Computed values

Q: What does HSE06 give for intermetallic VCu8 (I4/mmm) (+4.5% strain along [001], no Poisson relaxation) (remark: not the ground state)?
A: The net moment is 0.34 μB per atom.

Q: What does WC give for antiperovskite tetracobalt nitride (at p = 16 GPa)?
A: The net moment is 1.21 μB per atom.

Q: What does WC give for PbMnZnF6 (P312)?
A: The net moment is 0.56 μB per atom.

Task: estimate the r2SCAN result for ordered Co3Al0.5Ga0.5 (P4/mmm).
Answer: net moment 1.19 μB per atom

Q: What does SOGGA give for intermetallic W2MnPtNi2 (P4mm) ((100) biaxial strain, ε = -1.6%)?
A: The net moment is 0.00 μB per atom.

Task: estimate the rev-vdW-DF2 result for NdOI (P4/nmm).
Answer: net moment 1.00 μB per atom

Q: What does WC give for intermetallic MoRuCo2 (I4/mmm) (fixed TaRuCo2 cell)?
A: The net moment is 0.00 μB per atom.

Task: estimate the PBEsol result for intermetallic RuCu4Au4 (I4/mmm).
Answer: net moment 0.07 μB per atom

Task: estimate the PBEsol result for intermetallic CoPd5 (Cmmm) (at p = 7.5 GPa).
Answer: net moment 0.61 μB per atom

Task: estimate the MS-PBEl result for FeMnLa3Sb3O14 (R-3m).
Answer: net moment 0.41 μB per atom

Task: estimate the r2SCAN result for the barium copper chromium fluoride BaCuCrF6 (C2).
Answer: net moment 0.33 μB per atom

Q: What does HSE06 give for infinite-layer NiLaO2 (at p = 15 GPa)?
A: The net moment is 0.24 μB per atom.

Task: estimate the MS2 result for intermetallic Y3MnAl3Ga2 (P-62m) (fixed Y3MnAl3Si2 cell).
Answer: net moment 0.31 μB per atom

Q: What does r2SCAN give for Sr2NiWO6 (I4/m) (+2% uniaxial strain along [001], other dimensions held)?
A: The net moment is 0.20 μB per atom.

Task: estimate the r2SCAN result for intermetallic ReNiSn (P-43m).
Answer: net moment 0.31 μB per atom

Q: What does r2SCAN give for intermetallic ScHf2Fe9 (R-3m) (uniaxial strain ε = -1.5% along [0001])?
A: The net moment is 1.46 μB per atom.

Q: What does BEEF-vdW give for the uranium iron germanide UFe2Ge2 (I4/mmm) (remark: doubtful: the cell isn't fully relaxed)?
A: The net moment is 0.29 μB per atom.

Q: What does HISS give for intermetallic Hf3MnPd12 (P4/mmm)?
A: The net moment is 0.30 μB per atom.

Task: estimate the M06-SX result for the vanadium tin selenide V2Sn3Se10 (P-3m1) (at p = 8 GPa).
Answer: net moment 0.14 μB per atom

Task: estimate the HSE06 result for CrCu3Te4 (P-43m).
Answer: net moment 0.19 μB per atom

Q: What does HSEsol give for intermetallic MnFePdNi5 (Amm2)?
A: The net moment is 1.43 μB per atom.

Q: What does LDA give for intermetallic MnFe2Pt2Pd5 (P4mm) ((001) biaxial strain, ε = -1.6%)?
A: The net moment is 1.15 μB per atom.

Q: What does HSE06 give for the barium copper osmium oxide Ba2CuOsO6 (I4/m)?
A: The net moment is 0.30 μB per atom.

Task: estimate the HSE06 result for HgNiC4N4S4 (I-4).
Answer: net moment 0.14 μB per atom